{"compound": "thallium fluoride", "space_group": "Cmcm", "method": "DFT-PBE", "mass density [g/cm³]": 7.82, "energy above the convex hull of competing phases [meV/atom]": 29, "atomisation energy per atom [eV atom⁻¹]": 3.28, "measured": "TlF (Pbcm): density = 8.23 g/cm³ (277 K), cohesive energy = 3.02 eV per atom (heats of formation)"}
{"compound": "GdAlO3 perovskite", "space_group": "Pnma", "method": "r²SCAN+rVV10", "mass density [g/cm³]": 7.50, "energy above the convex hull of competing phases [meV/atom]": -40, "atomisation energy per atom [eV atom⁻¹]": 6.97, "measured": "density = 7.44 g/cm³ (perovskite)"}
{"compound": "CsLiAs₂O₆", "space_group": "P1", "method": "DFT-r2SCAN", "mass density [g/cm³]": 3.63, "atomisation energy per atom [eV atom⁻¹]": 4.17}
{"compound": "K₄Ti₂Ta₂O₁₁", "space_group": "R-3m", "method": "r²SCAN+U", "mass density [g/cm³]": 4.77, "energy above the convex hull of competing phases [meV/atom]": 50}
{"compound": "Rb₃Mn₂F₇", "space_group": "I4/mmm", "method": "r²SCAN+U", "mass density [g/cm³]": 4.13, "energy above the convex hull of competing phases [meV/atom]": -1}
{"compound": "Cs3AlH4I2", "space_group": "P4/nbm", "method": "DFT-r2SCAN", "mass density [g/cm³]": 3.61, "energy above the convex hull of competing phases [meV/atom]": 17, "atomisation energy per atom [eV atom⁻¹]": 2.62}
{"compound": "UFeSi₂", "space_group": "P2₁/m", "method": "DFT-PBE", "mass density [g/cm³]": 9.12, "energy above the convex hull of competing phases [meV/atom]": 19, "atomisation energy per atom [eV atom⁻¹]": 5.54, "N(EF) [per eV per atom]": 1.36}
{"compound": "Sc₄ZnGa", "space_group": "P-6m2", "system": "no spin", "method": "DFT-r2SCAN", "mass density [g/cm³]": 4.28, "atomisation energy per atom [eV atom⁻¹]": 3.80, "N(EF) [per eV per atom]": 0.86}
{"compound": "AgSbS2", "space_group": "Fd-3m", "method": "DFT-r2SCAN", "mass density [g/cm³]": 5.72, "energy above the convex hull of competing phases [meV/atom]": 70, "atomisation energy per atom [eV atom⁻¹]": 3.02, "measured": "AgSbS2 (miargyrite, C2/c): density = 5.29 g/cm³ (X-ray density from unit cell)"}
{"compound": "cubic strontium titanate", "method": "DFT-PBE", "mass density [g/cm³]": 4.99, "energy above the convex hull of competing phases [meV/atom]": -26, "atomisation energy per atom [eV atom⁻¹]": 6.39, "measured": "density = 5.13 g/cm³ (isometric, single crystal)"}
{"compound": "HgW₂Se₄", "space_group": "P-3m1", "method": "r²SCAN+rVV10", "mass density [g/cm³]": 9.63, "energy above the convex hull of competing phases [meV/atom]": 14, "atomisation energy per atom [eV atom⁻¹]": 4.54}
{"compound": "Ni9O10", "space_group": "C2/m", "method": "r²SCAN+U", "mass density [g/cm³]": 6.38, "N(EF) [per eV per atom]": 0.18}
{"compound": "AgScS₂", "space_group": "R-3m", "method": "DFT-r2SCAN", "mass density [g/cm³]": 4.63, "energy above the convex hull of competing phases [meV/atom]": 29, "atomisation energy per atom [eV atom⁻¹]": 4.60}
{"compound": "Cs₂ClF₂", "space_group": "I4/mcm", "method": "DFT-r2SCAN", "mass density [g/cm³]": 3.68, "energy above the convex hull of competing phases [meV/atom]": 101, "atomisation energy per atom [eV atom⁻¹]": 3.13}
{"compound": "CsAg₂Sb", "space_group": "I4₁/amd", "method": "DFT-r2SCAN", "mass density [g/cm³]": 5.00, "energy above the convex hull of competing phases [meV/atom]": 117, "atomisation energy per atom [eV atom⁻¹]": 2.43}
{"compound": "NaInCl2F2", "space_group": "P2/c", "method": "r²SCAN+rVV10", "mass density [g/cm³]": 3.64, "energy above the convex hull of competing phases [meV/atom]": 38, "atomisation energy per atom [eV atom⁻¹]": 3.63}